A C atom (in C8H24N4Ta; bonded to 3 H and N; one of 8 alike) of the adsorbed product of the step O-H* + Ta(NMe2)5 → O-Ta(NMe2)4* + HNMe2 on hydroxylated hexagonal La₂O₃(0001) (10.0 OH/nm²) (areal coverage of 0.83 per square nanometer) was studied in r²SCAN ΔSCF on r²SCAN+rVV10 geometries (remark: not checked against measurements; one of several forms of this termination; the surface is metastable, as it has a lower form; the product may have lower forms; a little less sure, as it converged slowly), where its core-level C 1s binding-energy shift (relative to C bonded to 3 H and N in gaseous Ta(NMe2)5) equals -1.33 eV and its final-state (screening) part of the C 1s shift (relative to C bonded to 3 H and N in gaseous Ta(NMe2)5) equals -0.84 eV.
Within HSE06 ΔSCF on r²SCAN+rVV10 geometries, a C atom (in C4H11GaN2; bonded to 3 H and N; one of 3 alike) of the adsorbed product of the step O-Ga(NMe2)2* + H → O-Ga(NMe2)(NMeCH2)* + H2 (earlier: Ga(NMe2)3 monomer binds at O-H and loses NMe2 as HNMe2) on α-cristobalite SiO2(101) with 4.9 single silanols per nm² (coverage 0.61 per nm²) (remark: not checked against measurements; the product may have lower forms) is found to have a core-level C 1s binding-energy shift (relative to C bonded to 3 H and N in gaseous Ga(NMe2)3) of 0.44 eV.
Within PBEsol ΔSCF on r²SCAN+rVV10 geometries, a C atom (bonded to 2 H, and to O and 2 Hf of the surface) of intact adsorbed CH2 on OH-terminated amorphous HfO₂ (6.7 OH nm⁻²) (areal coverage of 0.84 per square nanometer) (remark: not checked against measurements; one small patch, and a learned potential made the glass; at best metastable, as a reacted form is lower; a bond of the surface opens) is found to have a core-level C 1s binding-energy shift (relative to C bonded to 4 H in gaseous CH4) of -1.83 eV.
A C atom (bonded to H, N and C; one of 2 alike) of intact adsorbed pyridine on Si(111), with one F on each top Si atom (coverage 0.87 per nm²) was studied in PBEsol ΔSCF on r²SCAN+rVV10 geometries (remark: not checked against measurements; an idealized termination; less sure, as electrons probably drifted into a level that the hole pulls down), where its core-level C 1s binding-energy shift (relative to C bonded to H, N and C in gaseous pyridine) equals 1.00 eV.
A C atom (in C6H6N; bonded to H and 2 C; C-C 1.39 to 1.40 Å) of the adsorbed product of the step OH* + aniline → NHPh* + H2O on hydroxylated bixbyite Y₂O₃(111) substrate with 3.1 × 10¹⁴ bridging OH groups/cm² (areal coverage of 0.52 per square nanometer) was studied in PBEsol ΔSCF on r²SCAN+rVV10 geometries (remark: not checked against measurements; the product may have lower forms), where its core-level C 1s binding-energy shift (relative to C bonded to H and 2 C in gaseous aniline, C-C 1.39 to 1.40 Å) equals -1.53 eV.
Within PBEsol ΔSCF on r²SCAN+rVV10 geometries, a C atom (in C2H6N; bonded to 3 H and N; one of 2 alike) of the adsorbed product of the step Hf(NMe2)4 → Hf(NMe2)3* + NMe2* on O-covered W(110) (0.50 ML, threefold sites, 2×1) (areal coverage of 0.88 per square nanometer) (remark: not checked against measurements; the product may have lower forms) is found to have a core-level C 1s binding-energy shift (relative to C bonded to 3 H and N in gaseous Hf(NMe2)4, a mean over 8 such atoms, after adding the adsorbate-free surface's work function) of -0.53 eV.
Within r²SCAN ΔSCF on r²SCAN+rVV10 geometries, a C atom (in C6H14N; bonded to H, N and 2 C; C-N 1.49 Å, C-C 1.53 to 1.54 Å) of the adsorbed product of the step SiH3(NiPr2) → SiH3* + NiPr2* on O-covered Mo(110) (0.50 ML, threefold sites, 2×1) (areal coverage of 0.89 per square nanometer) (remark: not checked against measurements; the product may have lower forms) is found to have a core-level C 1s binding-energy shift (relative to C bonded to H, N and 2 C in gaseous SiH3(NiPr2), after adding the adsorbate-free surface's work function) of -1.08 eV, an initial-state part of the C 1s shift (relative to C bonded to H, N and 2 C in gaseous SiH3(NiPr2), after adding the adsorbate-free surface's work function) of 1.49 eV and a final-state (screening) part of the C 1s shift (relative to C bonded to H, N and 2 C in gaseous SiH3(NiPr2), after adding the adsorbate-free surface's work function) of -2.57 eV.
A C atom (in a molecule with no bond to the surface; bonded to 2 H and 2 C; one of 2 alike) of intact adsorbed (benzene)(1,3-cyclohexadiene)ruthenium on hydroxylated α-Al2O3(0001), with 15.3 bridging OH per nm² (coverage 0.73 per nm²) was studied in PBEsol ΔSCF on r²SCAN+rVV10 geometries (remark: not checked against measurements), where its core-level C 1s binding-energy shift (relative to C bonded to 2 H and 2 C in gaseous Ru(C6H6)(chd)) equals -0.74 eV.
Within r²SCAN ΔSCF on r²SCAN+rVV10 geometries, a C atom (in CH4InO; bonded to 3 H and In) of the adsorbed product of the step O-InMe2* + H2O → O-InMe(OH)* + CH4 (earlier: InMe3 binds at O-H and loses Me as CH4) on hydroxylated bixbyite In₂O₃(111) substrate with 3.4 × 10¹⁴ bridging OH groups/cm² (areal coverage of 0.56 per square nanometer) (remark: not checked against measurements; the product may have lower forms) is found to have a core-level C 1s binding-energy shift (relative to C bonded to 3 H and In in gaseous InMe3) of -0.63 eV, an initial-state part of the C 1s shift (relative to C bonded to 3 H and In in gaseous InMe3) of 0.29 eV and a final-state (screening) part of the C 1s shift (relative to C bonded to 3 H and In in gaseous InMe3) of -0.92 eV.
A C atom (bonded to 2 H and 2 C; one of 2 alike) of intact adsorbed 3-hexyne on bare Cu(111) (coverage 0.67 per nm²) was studied in PBEsol ΔSCF on r²SCAN+rVV10 geometries (remark: not checked against measurements), where its core-level C 1s binding-energy shift (relative to C bonded to 2 H and 2 C in gaseous hexyne, after adding the adsorbate-free surface's work function) equals -1.72 eV.
Within PBEsol ΔSCF on r²SCAN+rVV10 geometries, a C atom (bonded to 2 H and O, and to Si of the surface) of intact adsorbed HCHO on bare Pnma-NiSi(010) (shortest cell edge along b) (areal coverage of 0.89 per square nanometer) (remark: not checked against measurements; the thin slab distorts; the surface is metastable, as it has a lower form) is found to have a core-level C 1s binding-energy shift (relative to C bonded to 2 H and O in gaseous HCHO, after adding the adsorbate-free surface's work function) of -4.74 eV.
Within PBEsol ΔSCF on r²SCAN+rVV10 geometries, a C atom (bonded to 3 H and C; one of 4 alike) of intact adsorbed Zr(NEtMe)4 on bare Ir(111) (coverage 0.63 per nm²) (remark: not checked against measurements; a charge-transfer final state, so the main line may lie higher) is found to have a core-level C 1s binding-energy shift (relative to C bonded to 3 H and C in gaseous Zr(NEtMe)4, after adding the adsorbate-free surface's work function) of 0.14 eV.
A C atom (bonded to 3 H and C; one of 2 alike) of gaseous butane (isolated molecule) was studied in CCSD(T) with a fixed core hole on r²SCAN+rVV10 geometries, where its core-level C 1s binding-energy shift (relative to C bonded to 4 H in gaseous CH4) equals -0.35 eV.
Within HSE06 ΔSCF on r²SCAN+rVV10 geometries, a C atom (in C2H5Zn; bonded to 3 H and C) of the adsorbed product of the step C-H* + ZnEt2 → C-ZnEt* + C2H6 on diamond(111):H with one H bonded to every top-layer C (areal coverage of 1.14 per square nanometer) (remark: not checked against measurements; the product may have lower forms) is found to have a core-level C 1s binding-energy shift (relative to C bonded to 3 H and C in gaseous ZnEt2) of -1.30 eV.
A C atom (in a molecule with no bond to the surface; bonded to H, O and 2 C) of intact adsorbed AlMe2(OiPr) on Ru(0001)-(1×1)-H with H in all fcc hollows (areal coverage of 0.99 per square nanometer) was studied in RPBE ΔSCF on r²SCAN+rVV10 geometries (remark: not checked against measurements; at best metastable, as a reacted form is lower), where its core-level C 1s binding-energy shift (relative to C bonded to H, O and 2 C in gaseous AlMe2(OiPr), after adding the adsorbate-free surface's work function) equals -1.68 eV.
Within r²SCAN ΔSCF on r²SCAN+rVV10 geometries, a C atom (in C4H9S; bonded to 2 H, C and S) of reacted BuSH (split into C4H9S (on Zr) and H (on O)) on bare monoclinic ZrO2(-111) (coverage 0.75 per nm²) (remark: not checked against measurements; other products may be lower) is found to have a core-level C 1s binding-energy shift (relative to C bonded to 2 H, C and S in gaseous BuSH) of -1.34 eV, an initial-state part of the C 1s shift (relative to C bonded to 2 H, C and S in gaseous BuSH) of 0.11 eV and a final-state (screening) part of the C 1s shift (relative to C bonded to 2 H, C and S in gaseous BuSH) of -1.45 eV.